First-principles data

We ran hybrid DFT (HSE06) on an Au-for-Pd substitution in Al4PdIr3La2 [No. 115] (1 out of 4) and found that its mean density of states in a window of roughly ±0.4 eV centred on EF is 0.510 states/eV per atom.
When Al2Pd5La [No. 139] is calculated with DFT (PBEsol), the atomic volume is 16 Å^3/atom.
When GdCu2Ge2 [I4/mmm] is calculated with DFT (r2SCAN), the magnetic moment is 1.4 μ_B/atom.
We ran hybrid DFT (HSE06) on the (100) surface plane of FeGe2 [No. 140] (film 8.7 angstroms in thickness) and found that its work function is 4.8 eV.
Experimentally, CoLa2O4 (Cmce) has an ordered moment of 2.9 μB (for Co). We ran DFT (PBEsol) on orthorhombic CoLa2O4 and found that its mean density of states in a window of roughly ±0.4 eV centred on EF is 0.334 states/eV per atom, its electron spin polarization in an energy window around EF is -60.28 % and its highest spin moment of any atom is 1.390 Bohr magnetons.
We ran DFT (PBEsol) on the (110) surface plane of CuAg4La5 [No. 123] (film 7.8 angstroms in thickness) and found that its mean density of states in a window of roughly ±0.2 eV centred on EF is 1.221 states/eV per atom.
We ran DFT (LDA) on the (11-20) surface plane of Cu2Ni7 [No. 162] (film 4.3 angstroms in thickness) and found that its mean density of states in a window of roughly ±0.2 eV centred on EF is 1.817 states/eV per atom, its electron spin polarization in an energy window around EF is -73.40 % and its highest spin moment of any atom is 0.668 Bohr magnetons.
When a Br-for-Se substitution (site 1 of 2) in Sc8C3Se4O [No. 166] (1 out of 8) is calculated with v2-sregTM, the mean density of states in a window of roughly ±0.4 eV centred on EF is 0.322 states/eV per atom.
We ran PET-OMat-S (machine-learned potential) on Ca3FeN3 [Cmcm] and found that its atomic volume is 15 Å^3/atom.
We ran rev-vdW-DF2 on the (010) surface plane of HgCd2Te3 [No. 36] (film 11.9 angstroms in thickness) and found that its calculated lowest direct band-gap energy E_dir is 0.869 eV.
We ran hybrid DFT (HSE06) on the (100) surface plane of Sn2AuPtSr [No. 129] (film 4.7 angstroms in thickness) and found that its calculated bandgap energy is 0.0 eV.
We ran HSEsol+SOC on the (101) surface of PdTl2 [I4/mcm] (8.7 Å film) and found that its work function is 4.1 eV.